compound, case, method, remark, "energy of molecular adsorption, with negative values meaning bound [eV]"
a-SiO2 (4.1 OH/nm²), "MoCl5 adsorbed on a full inhibitor layer of dichlorodimethylsilane (bound by SiMe2Cl2 + H* → SiC2H6Cl* + HCl; 2.8 per nm²), surface cell area 1.45 nm²", r²SCAN+rVV10, not checked against measurements; one patch of a glass that a learned potential made; the slab has a lower form, -0.52
bare (110) face of tungsten, "(tert-butylimido)tris(dimethylamido)tantalum adsorbed on a full inhibitor layer of (dimethylamino)trimethylsilane (bound by SiMe3(NMe2) → SiC5H14N* + ½ H2; 2.0 per nm²), less one molecule per cell,, surface cell area 1.48 nm²", r²SCAN+rVV10, not checked against measurements, -2.19
amorphous Si3N4 with 4.3 NH2 and 4.3 NH per nm², "MoO2Cl2 adsorbed on a full inhibitor layer of pinacolborane (bound by HBpin + H* → BC6H12O2* + H2; 1.7 per nm²), less one molecule per cell,, 1.16 nm² cell", HSE06-D3(BJ)//r²SCAN+rVV10, not checked against measurements; one patch of a glass that a learned potential made; the slab has a lower form, -1.70
a-Al2O3 (7.2 OH/nm²), "MoO2Cl2 adsorbed on a full inhibitor layer of butyl(dimethylamino)dimethylsilane (bound by SiMe2(nBu)(NMe2) + H* → SiC6H15* + C2H7N; 2.7 per nm²), surface cell area 1.11 nm²", ωB97M-V//r²SCAN+rVV10, not checked against measurements; one patch of a glass that a learned potential made; the slab has a lower form, -0.50